Computed values

r²SCAN run on wurtzite AlN with In on 4.17% of the cation sites, stress-free, one quasi-random Al46In2N48 cell, single domain (remark: not checked against measurements) finished: elastic constant C11 = 395 GPa, elastic constant C12 = 136 GPa, elastic constant C13 = 105 GPa, elastic constant C33 = 378 GPa, elastic constant C44 = 118 GPa
r²SCAN run on wurtzite GaN doped with 8.33% Y on the cation sites, (0001) film, 0% epitaxial strain, one Ga₄₄Y₄N₄₈ SQS supercell, single-domain state (remark: not checked against measurements) finished: elastic constant C11 = 319 GPa, elastic constant C12 = 132 GPa, elastic constant C13 = 106 GPa, elastic constant C33 = 329 GPa, elastic constant C44 = 87 GPa
r2SCAN+rVV10 run on Zn-doped polar orthorhombic Hf₀.₅Zr₀.₅O₂ (Pca2₁) with Zn on 3.12% of cation sites and charge-compensating vacancies on 1.56% of O sites, single-domain (001) epitaxial film at +2% in-plane biaxial strain, single Zr₁₆Hf₁₅ZnO₆₃ SQS, 1 ∥ long axis, 3 ∥ polarization defined relative to the fluorite phase (remark: not checked against measurements) finished: elastic constant C11 = 255 GPa, elastic constant C22 = 361 GPa, elastic constant C33 = 354 GPa, elastic constant C23 = 110 GPa, elastic constant C13 = 75 GPa, elastic constant C12 = 76 GPa
r2SCAN+rVV10 run on wurtzite ZnO with Mg on 50% of the cation sites, (0001) film at +3% biaxial strain, one quasi-random Zn24Mg24O48 cell, single domain (remark: not checked against measurements) finished: elastic constant C11 = 198 GPa, elastic constant C12 = 113 GPa, elastic constant C13 = 111 GPa, elastic constant C33 = 80 GPa, elastic constant C44 = 59 GPa